Calculated properties

Task: estimate the PBEsol result for P1 W1 (110) [I41md, tetragonal] (3.4 Å film).
Answer: mean distance to the nearest neighbour 2.382 Å, distance between the film's outermost nuclei 2.796 Å and shortest distance between two atoms 2.372 Å

Task: estimate the PBE+D3(BJ) result for an ultrathin sheet of 2H-TaS2 (1 layer).
Answer: mean distance to the nearest neighbour 2.472 Å, height between the outermost atoms 3.134 Å and lattice constant a 3.312 Å

Q: What does PBE give for Al1 Cu1 In1 Mn1 (110) [P4mm, tetragonal] (8.4 Å film)?
A: The mean distance to the nearest neighbour is 2.608 Å, the distance between the film's outermost nuclei is 7.192 Å and the shortest distance between two atoms is 2.502 Å.

Task: estimate the PBE result for the (110) surface of GeSiO4 [I41md] (6.5 Å film).
Answer: mean distance to the nearest neighbour 1.776 Å, distance between the film's outermost nuclei 6.249 Å and shortest distance between two atoms 1.714 Å